Simulation summary

Within HSE06, tin incorporated on the bismuth sublattice (9-fold site) in Sr₅Bi₃O (space group Fmmm) (1 in 12) is found to have a substitution energy of 0.7 eV. Mn substituting for In in TlSe-type InGaTe2 (space group I4/mcm) (1 in 8) was studied in PBEsol+DMFT, where its largest screened d-shell local moment in the paramagnetic phase equals 4.913 μ_B and its largest instantaneous d-electron local moment equals 4.923 μ_B. A neutral missing niobium atom (site 2 of 2) in YLuNb₂O₈ (space group P2) (24-atom cell, from the pure elements) was studied in LAK (remark: doubtful: it includes the strain energy of another functional's geometry), where its formation energy equals 16.8 eV. Cs₂RhF₆ (space group P-3m1) was studied in PBEsol, where its cell volume per atom equals 18 Å³ per atom. Within PBEsol, the (100) surface of MgTi₂Pt₂ (space group P4/mbm) (7.5 Å film) is found to have an electronic density of states near the Fermi level (within about 0.2 eV) of 1.430 states/eV per atom. Within MACE-MPA-0 (machine-learned potential), a neutral rhodium antisite on the cobalt site in CaRhCoP₂ (space group I-4m2) (25-atom cell, from the pure elements) is found to have a formation energy of -0.4 eV. Within r2SCAN, Sr substituting for Ba in BaP3 (space group P21/c) (1 in 8) is found to have a unit cell dimension a of 6.509 Å, a b-axis lattice constant of 7.809 Å, a unit-cell edge length c of 8.212 Å, an average bond length at the dopant site (10 nearest neighbors) of 3.356 Å and a change in average atomic volume of -0.934 %. I substituting for S (next to 4 Cd) in Cd3ZnS2Te2 (space group Pm) (1 in 8) was studied in r2SCAN, where its unit cell dimension a equals 6.180 Å, its b-axis lattice constant equals 4.381 Å, its unit-cell edge length c equals 8.698 Å, its average bond length at the dopant site (4 nearest neighbors) equals 3.040 Å and its change in average atomic volume equals 3.862 %. Within N12, the (11-20) surface of Sr₂Ag₂PBi (space group P3m1) (4.6 Å film) (remark: doubtful: it includes the strain energy of another functional's geometry) is found to have a specific surface energy of 0.5 J/m^2. Lead incorporated on the platinum sublattice (next to 3 Al and 5 Ru) in Ru₃Pt₄NiAl₄ (space group Cm) (1 in 12) was studied in r2SCAN, where its substitution energy equals 1.9 eV. In₄TaNb₃O₁₆ (space group C2) was studied in MACE-MPA-0 (machine-learned potential), where its E_f equals -2.4 eV/atom. Within r2SCAN, a neutral In vacancy (site 1 of 2) in In2Ga2Al3P7 (space group R3m) (42-atom cell) (remark: doubtful: the moment doesn't fit the electron count, so bands are partly filled on this k-mesh) is found to have a total spin moment ms of the cell of 1.222 μ_B and a maximum site-projected spin moment of 0.469 μ_B. Within DD-r²SCANH, a neutral Te vacancy (site 2 of 2) in CdZnSeTe (space group I212121) (32-atom cell) is found to have a calculated largest spacing between adjacent energy levels near the Fermi level of 1.880 eV and a calculated energy of the lowest unoccupied state relative to the highest occupied state of 1.880 eV. Ga₃As₂N (space group Cmc2₁) was studied in PET-MAD-S 1.6 (machine-learned potential), where its Hill-averaged shear modulus GH equals 55.51 GPa, its aggregate Young's modulus Y (VRH) equals 138.3 GPa, its ΔH_mix relative to GaN (P63mc) and GaAs (P63mc) equals 149.1 meV atom⁻¹, its VRH Poisson's ratio equals 0.245, its empirically predicted hardness HV equals 8.382 GPa and its aggregate compressional wave velocity VP equals 5.378 km/s. A neutral P-on-As antisite in Ga4P3As (space group P2221) (32-atom cell, from the pure elements) was studied in HSE06 (remark: doubtful: it includes the strain energy of another functional's geometry), where its formation energy equals -0.1 eV. Indium incorporated on the zinc sublattice in Zr₂AuZn (space group I4/mmm) (1 in 8) was studied in r²SCAN+rVV10, where its electronic density of states near the Fermi level (within about 0.4 eV) equals 0.897 states/eV per atom. A neutral missing silicon atom in Ca₂Pd₂Si (space group Fdd2) (30-atom cell, from the pure elements) was studied in PBEsol, where its formation energy equals 2.5 eV. The (110) surface of NaLiZnSe₂ (space group C2/m) (15.2 Å film) was studied in HISS, where its calculated band gap equals 3.2 eV. Within vdW-DF-C09, the (001) surface of PbAl2TiO6 (space group C2/c) (8.3 Å film) is found to have an ionization potential of 5.9 eV. The (110) surface of Y₈FeGa₂ (space group C2/m) (9.5 Å film) was studied in r2SCAN, where its specific surface energy equals 1.0 J/m^2. Au substituting for Pd in PdSn4 (space group C2/m) (1 in 6) was studied in PBEsol, where its substitution energy equals 0.8 eV. Ag₄CuNiAl₂Te₈ (space group C2) was studied in LDA (remark: doubtful: it includes the strain energy of another functional's geometry), where its ΔH_mix relative to Ag₂CuAlTe₄ (I-4) and Ag₂NiAlTe₄ (I-4) equals -1.385 meV atom⁻¹. Lutetium incorporated on the indium sublattice (site 1 of 3) in Pt₃In₂ (space group P6₃/mmc) (1 in 16) was studied in HISS, where its electronic density of states near the Fermi level (within about 0.4 eV) equals 0.146 states/eV per atom. Within HISS, the (110) surface of Ag2ZnF5 (space group Cmcm) (8.0 Å film) is found to have an electron affinity (EA) of 7.8 eV. A neutral cobalt antisite on the silver site (next to 6 Ag, 3 Co and 3 Cu) in Co₂Ag₂Cu (space group R3m) (35-atom cell) was studied in r2SCAN, where its electronic density of states near the Fermi level (within about 0.4 eV) equals 0.539 states/eV per atom, its spin polarisation in the vicinity of the Fermi level equals -51.51 %, its total spin moment ms of the cell equals 28.94 μ_B and its maximum site-projected spin moment equals 2.077 μ_B. Within HSE06, the (110) surface of TaW₂Mo (space group F-43m) (4.5 Å film) (remark: doubtful) is found to have an electronic density of states near the Fermi level (within about 0.2 eV) of 0.580 states/eV per atom. Within HSE06, MgHfCd2 (space group P4/mmm) is found to have an electronic density of states near the Fermi level (within about 0.4 eV) of 0.335 states/eV per atom. The (11-20) surface of BaTa2O6 (space group P-31m) (8.0 Å film) was studied in PBEsol, where its calculated band gap equals 4.0 eV. Experimentally, bulk BaTa2O6 (orthorhombic) has a band gap of 4.1 eV. Within HSE06, a neutral tellurium antisite on the bromine site in Tl₅Te₂Br (space group I4/mcm) (32-atom cell) is found to have a calculated largest spacing between adjacent energy levels near the Fermi level of 0.598 eV and a calculated energy of the lowest unoccupied state relative to the highest occupied state of 0.000 eV. The (110) surface of MgAgSn (space group F-43m) (18.2 Å film) was studied in HSE06, where its calculated band gap equals 0.0 eV. Within PBEsol, the (010) surface of LaTaN₂O (space group P2₁/m) (7.8 Å film) is found to have an ionization potential of 4.3 eV. The (100) surface of SrPtCuAs₂ (space group P4/nmm) (6.5 Å film) was studied in N12, where its electronic density of states near the Fermi level (within about 0.2 eV) equals 0.632 states/eV per atom.